Simulation summary

A neutral La vacancy (V_{La}) (site 1 of 2) in Hf1 La2 O6 Sr1 in R3 (40-atom cell, from the pure elements) was studied in DFT-r2SCAN, where its formation energy equals 12.4 eV.

A neutral Sb vacancy (site 5 of 5) in BiSb5Se2Te7 in P3m1 (45-atom cell, from the pure elements) was studied in rev-vdW-DF2 (remark: doubtful: it includes the strain energy of another functional's geometry), where its formation energy equals 1.4 eV.

Within DFT-HSE06, a neutral Rh vacancy (V_{Rh}) in La3 Pt7 Rh2 in C2/m (36-atom cell, from the pure elements) (remark: doubtful: it includes the strain energy of another functional's geometry) is found to have a formation energy of 1.0 eV.

Within SevenNet-0 (machine-learned potential), a neutral H vacancy (V_{H}) in H1 Ni2 in P3̄m1 (27-atom cell, Ni-rich) is found to have a formation energy of 0.2 eV.

Within DFT-HSE06, a neutral Te vacancy (V_{Te}) in Ag1 Al1 Sn1 Te4 in I4̄ (35-atom cell, from the pure elements) (remark: doubtful: it includes the strain energy of another functional's geometry) is found to have a formation energy of 1.6 eV.

Within DFT-HSE06, a neutral Nb vacancy in BaTi2Nb2O6 in P4/mmm (33-atom cell, from the pure elements) is found to have a formation energy of 2.5 eV.

Within DFT-HSE06, a neutral Si antisite on the Ge site (Si_{Ge}) in Ag2 Ca1 Ge1 Si1 in I4mm (25-atom cell, from the pure elements) (remark: doubtful: it includes the strain energy of another functional's geometry) is found to have a formation energy of 0.1 eV.

Within DFT-PBEsol, a neutral Ag vacancy (next to 2 Ag, 6 Ca and 1 Sr) in SrCaAg2 in Pmma (32-atom cell, from the pure elements) is found to have a formation energy of 0.8 eV.

Within r2SCAN+SOC, a neutral Li-on-Mo antisite in layered LiMoO2 in R-3m (28-atom cell, from the pure elements) is found to have a formation energy of -3.3 eV.

Within DFT-r2SCAN, a neutral Mg vacancy (V_{Mg}) (site 1 of 2) in Cd4 Mg2 Se7 Zn1 in R3m (42-atom cell, from the pure elements) is found to have a formation energy of 5.5 eV.

Within DFT-PBEsol, a neutral Ga vacancy (V_{Ga}) (next to 3 As and 1 Sb) in As3 Ga2 In5 Sb4 in Cm (42-atom cell, from the pure elements) (remark: doubtful) is found to have a formation energy of 1.7 eV.

A neutral Te vacancy (V_{Te}) in In4 S3 Te1 in Pm (32-atom cell, from the pure elements) was studied in TM (remark: doubtful: it includes the strain energy of another functional's geometry), where its formation energy equals 1.6 eV.

A neutral Ru vacancy (next to 3 Ga and 5 Ti) in Ti2Ru3Ga in P-3m1 (36-atom cell, from the pure elements) was studied in PET-MAD-S 1.6 (machine-learned potential), where its formation energy equals 2.4 eV.

A neutral Ag-on-Au antisite (site 4 of 5) in PdAu12Ag3 in P4/mmm (32-atom cell, from the pure elements) was studied in DFT-HSE06 (remark: doubtful: it includes the strain energy of another functional's geometry), where its formation energy equals -0.1 eV.

A neutral Mg vacancy (V_{Mg}) in As1 Mg1 Ru1 in P4/nmm (24-atom cell, from the pure elements) was studied in DFT-HSE06 (remark: doubtful: it includes the strain energy of another functional's geometry), where its formation energy equals 0.9 eV.

A neutral Al vacancy (V_{Al}) (next to 4 P) in Al3 In3 P5 Sb1 in Cm (36-atom cell, from the pure elements) was studied in r2SCAN+D3(BJ) (remark: doubtful), where its formation energy equals 5.0 eV.